Computed values

## third transition state of H₃PO₄ attack on the silicon nitride model cluster Si(NH₂)₂(OH)-N(SiH₃)₂ in aqueous solution (Si–N cleavage pathway), 3 further explicit waters, etchant at 1 mol/L, associative path; at this point: Si-N breaks
ωB97M-V/SMD//B3LYP-D4 results
WBI(Si–N_leaving): 0.18
IAO partial charge of the central Si: 1.83 e
IAO charge q(N) of the leaving atom: -1.15 e

## second transition state (TS2) for breaking the Si-N bond of the Si3N4 model cluster Si(NHSiH₃)₂(OH)-NHSiH₃ with NH₃ in water, 3 further explicit waters, etchant at 1 mol/L, associative path; at this point: Si-N breaks
ωB97M-V/SMD//B3LYP-D4 results
WBI(Si–N_leaving): 0.22
IAO partial charge of the central Si: 1.74 e
IAO charge q(N) of the leaving atom: -0.95 e

## second transition state in the aqueous cleavage of the Si-N bond of SiH-NH at a corner of the cage Si4(NH)6, whose other corners bear H (a cluster model of silicon nitride) by F⁻, 3 further explicit waters, etchant at 1 mol/L, associative path; at this point: H transfer
ωB97M-V/SMD//B3LYP-D4 results
WBI(Si–N_leaving): 0.47
IAO partial charge of the central Si: 1.51 e
IAO charge q(N) of the leaving atom: -1.07 e

## fourth intermediate in the aqueous cleavage of the Si-N bond of Si(NH2)2(OH)-NHSiH3 (a cluster model of silicon nitride) by HF with H3O⁺, 3 further explicit waters, etchant at 1 mol/L, its parts already together, associative path; at this point: adduct
ωB97M-V/SMD//B3LYP-D4 results
WBI(Si–N_leaving): 0.46
IAO partial charge of the central Si: 1.82 e
IAO charge q(N) of the leaving atom: -0.93 e
new-bond Si–F Wiberg index: 0.50

## SiF₃-N(SiH₃)₂ (silicon nitride cluster model) + H₂F₃⁻ in water at the first intermediate of Si-N cleavage, 3 further explicit waters, etchant at 1 mol/L, associative path; at this point: adduct
ωB97M-V/SMD//B3LYP-D4 results
WBI(Si–N_leaving): 0.73
IAO partial charge of the central Si: 2.00 e
IAO charge q(N) of the leaving atom: -1.34 e

## intermediate 2 of the Si(NH₂)(OH)₂-N(SiH₃)₂ + HF reaction (Si–N cleavage, aqueous, silicon nitride cluster model), 3 further explicit waters, etchant at 1 mol/L, associative path; at this point: adduct
ωB97M-V/SMD//B3LYP-D4 results
WBI(Si–N_leaving): 0.45
IAO partial charge of the central Si: 1.88 e
IAO charge q(N) of the leaving atom: -1.13 e
new-bond Si–F Wiberg index: 0.57

## first TS of the aqueous Si(CH₂SiH₃)(OH)₂-NHSiH₃ + HF reaction (Si-N bond breaking, cluster model of SiCN), 3 further explicit waters, etchant at 1 mol/L, associative path; at this point: Si-F forms
ωB97M-V/SMD//B3LYP-D4 results
WBI(Si–N_leaving): 0.52
IAO partial charge of the central Si: 1.78 e
IAO charge q(N) of the leaving atom: -0.94 e
Wiberg index of the developing Si···F bond: 0.10

## SiF₃–NHSiH₃ in aqueous solution, pre-attack state, target bond denoted by the dash
ωB97M-V/SMD//B3LYP-D4 results
WBI(Si–N_leaving): 0.86
IAO partial charge of the central Si: 2.09 e
IAO charge q(N) of the leaving atom: -1.22 e
HOMO energy: -10.574 eV
lowest unoccupied molecular orbital (LUMO) energy (state may be diffuse): 0.729 eV

## aqueous Si(NH2)2-NH in the ring Si(NH2)2NH(SiH2NH)3, pre-attack state, target bond denoted by the dash
ωB97M-V/SMD//B3LYP-D4 results
WBI(Si–N_leaving): 0.75
IAO partial charge of the central Si: 1.73 e
IAO charge q(N) of the leaving atom: -1.20 e
HOMO energy: -9.228 eV
lowest unoccupied molecular orbital (LUMO) energy (state may be diffuse): 0.846 eV

## intermediate in the aqueous cleavage of the Si-N bond of Si(OH)3-N(SiH3)2 (a cluster model of silicon nitride) by OH⁻, 3 further explicit waters, etchant at 1 mol/L, associative path; at this point: adduct
ωB97M-V/SMD//B3LYP-D4 results
WBI(Si–N_leaving): 0.67
IAO partial charge of the central Si: 1.82 e
IAO charge q(N) of the leaving atom: -1.33 e

## the second transition state in the aqueous cleavage of the Si-N bond of Si(OH)3-NH2 (a cluster model of silicon nitride) by F⁻, 1 further explicit water, etchant at 1 mol/L, associative path; at this point: H transfer
ωB97M-V/SMD//B3LYP-D4 results
WBI(Si–N_leaving): 0.53
IAO partial charge of the central Si: 1.88 e
IAO charge q(N) of the leaving atom: -0.91 e

## third transition state in the aqueous cleavage of the Si-N bond of SiF3-NH2 (a cluster model of silicon nitride) by F⁻, 3 further explicit waters, etchant at 1 mol/L, associative path; at this point: 2 H transfers
ωB97M-V/SMD//B3LYP-D4 results
WBI(Si–N_leaving): 0.58
IAO partial charge of the central Si: 1.96 e
IAO charge q(N) of the leaving atom: -0.93 e